Calculated properties

| Compound | Case | Method | Remark | Result |
|---|---|---|---|---|
| the aqueous cleavage of the W-O bond of WO2(OH)-OWO2OH (a cluster model of WO3) by acetic acid | 3 further explicit waters, etchant at 1 mol/L, a path on which the metal first binds the new group | PBE0-D3(BJ)/SMD//B3LYP-D4 | this method missed its lab check; rough, as its top isn't a saddle; the metal has fewer neighbors than in many solids, so may react far more easily than its film; the metal may hold too few waters; ωB97M-V's barriers on metals are below measured ones; forms with a further bridge, which can be much lower, were left out | Gibbs energy barrier at 25 °C (largest rise from the reactants or any minimum reached first) 50.5 kJ/mol; log10 of the Eyring rate per bond in s⁻¹ (25 °C, 1 mol/L of etchant) 3.9 |
| BPSG with an atomic ratio B:P:Si = 3:2:14 (modeled as Si28B6P4O75) | reaction B-O + HF → B-F + H-O of one molecule with one B-O bond, B–O scission at a site chosen as representative, 1.36 Å bond, target B bound to 3 O, leaving-group O shared by 1 B and 1 Si with a bridging angle of 127° | r2SCAN on r2SCAN+rVV10 geometries | the same calculation in r2SCAN+rVV10 missed its lab check on reaction energies; the glass is a bond-switching model; the attacked bond doesn't fully break | reaction energy (from the free gas and the empty glass, negative if favourable) -0.21 eV |
| the gas-phase dissociation Mo(EtCp)2H2⁻ → Mo(EtCp)2H⁻ + H | - | ωB97M-V//ωB97X-D3(BJ) | not checked against measurements; the ion is at best metastable | dissociation energy at 0 K 1.65 eV |
| Hf(NMe2)4 adsorbed on bare monoclinic ZrO2(-111) | intact molecule, surface coverage 0.75 nm^-2 | RPA@PBEsol//r2SCAN+rVV10 | not checked against measurements | adsorption energy (negative if bound) -3.42 eV |
| heavily Ge-doped In2O3 (Ia-3) with 3.12% substitution on the In sublattice (9.5×10²⁰ cm⁻³) | neutral impurity under periodic boundary conditions, site surrounded by 6 O, site-symmetry group -3, cell held at the undoped r2SCAN lattice, without spin-orbit coupling | HSE06 on r2SCAN geometries | not checked against measurements; another form is close in energy, and other methods may prefer it | number of free electrons per dopant 1 |
| clean (110) surface of tungsten | bis(ethylcyclopentadienyl)ruthenium adsorbed, surface cell area 1.13 nm² | RPBE//r2SCAN+rVV10 | not checked against measurements; crowded by its periodic images; the adsorbed molecule has a nearly broken bond | molecular adsorption energy (negative if bound) -0.86 eV |
| bare Ru(0001) versus methylated amorphous SiO2 (a model of SiOCH), with 2.8 Si-CH3 and 1.4 OH per nm² | initial uptake of bis(2,4-dimethylpentadienyl)ruthenium after the inhibitor aniline (100 Pa; a full layer wherever it stays), P_prec = 10 Pa | transition-state theory on optB88-vdW//r2SCAN+rVV10 (no better than guessing on published processes) | r2SCAN+rVV10 missed its lab check on sticking probabilities; first steps on ideal surfaces, not a film's selectivity; one patch of a glass that a learned potential made; the slab may have a lower form; this approach missed its lab check on selectivity; uptake on Ru(0001) may be too high; uptake on SiOCH is rough | log10 of the uptake rate on Ru(0001) over that on SiOCH (150 °C) 2.6; log10 of the uptake rate on Ru(0001) over that on SiOCH (250 °C) 1.6; log10 of the uptake rate on Ru(0001) over that on SiOCH (350 °C) 1.0 |
| elementary step CH3CH2CH2CH2* + * → CH3CH2CH2CH* + H* on Al3Ti(110) with Al termination | - | optB88-vdW//rev-vdW-DF2 | the same calculation in rev-vdW-DF2 missed its lab check | activation barrier from the adsorbed reactant 1.15 eV |